Calculated properties

According to PBEsol, ZrNbAl4 in F-43m (-0.5% biaxial strain in the (001) plane) (remark: without LO-TO splitting) has a highest optical phonon frequency at Γ of 530 cm^-1.
At the PBEsol+D3(BJ) level, BeS in P-3m1 (ε_biax = -2% in the (0001) plane) (remark: without LO-TO splitting) shows a highest optical phonon frequency at Γ of 648 cm^-1.
At the PBEsol level, Sc2Cu2SO3 in Cm (remark: without LO-TO splitting) shows a highest optical phonon frequency at Γ of 621 cm^-1.
At the PBEsol level, GaZnMg2Sr in I4mm (remark: without LO-TO splitting) shows a highest optical phonon frequency at Γ of 244 cm^-1.
According to PET-OMat-S (machine-learned potential), ScLuAsTe in R3m (remark: without LO-TO splitting) has a highest optical phonon frequency at Γ of 232 cm^-1.
At the HSE06 level, Co2YGe2 in I4/mmm (ε_biax = +3% in the (001) plane) (remark: without LO-TO splitting) shows a highest optical phonon frequency at Γ of 288 cm^-1.
According to MACE-MPA-0 (machine-learned potential), SnTaAsO6 in P312 (remark: without LO-TO splitting) has a highest optical phonon frequency at Γ of 708 cm^-1.
According to HSE06, CaPt3Ga4 in P4/mmm (remark: without LO-TO splitting) has a highest optical phonon frequency at Γ of 205 cm^-1.
According to PET-OMat-S (machine-learned potential), Ru2Al3 in P-3m1 (keeping the Al3Ni2 lattice) (remark: without LO-TO splitting) has a highest optical phonon frequency at Γ of 454 cm^-1.
At the r2SCAN level, BiCuCaTe3 in P21/m (remark: without LO-TO splitting) shows a highest optical phonon frequency at Γ of 168 cm^-1.
At the r²SCAN+D3(BJ) level, NOClF4 in I4cm (at a pressure of 3 GPa) (remark: without LO-TO splitting) shows a highest optical phonon frequency at Γ of 2295 cm^-1.
At the PET-OMAD-S (machine-learned potential) level, MoRh in P-6m2 (remark: without LO-TO splitting) shows a highest optical phonon frequency at Γ of 176 cm^-1.